Calculated properties

| Crystal | System | Theory | Result |
|---|---|---|---|
| clean (001) surface of silicon with 2×1 periodicity | reaction SiH4(g) → SiH3* + H* (dissociative adsorption; SiH3 goes to the As atom and H to the Si atom) at the two atoms of one dimer (bare Si and bare As), lateral cell area of 2.36 nm² | r2SCAN+rVV10 | TS distance between the Si and As atoms that become bonded 2.80 Å; TS distance between the H and Si atoms that become bonded 1.59 Å; d(Si–H) at the TS (bond cleaved) 1.78 Å; lower bound on the imaginary frequency of the transition state 256 1/cm |
| clean GaAs(001)-β2(2×4) | reaction SiH4(g) → SiH3* + H* (dissociative adsorption; SiH3 goes to the As atom and H to the Ga atom) at a threefold atom at the trench's edge and the dimer atom that it bears (bare Ga and bare As), 2.55 nm² cell | r2SCAN+rVV10 | TS distance between the Si and As atoms that become bonded 2.67 Å; TS distance between the H and Ga atoms that become bonded 1.69 Å; d(Si–H) at the TS (bond cleaved) 1.76 Å; lower bound on the imaginary frequency of the transition state 375 1/cm |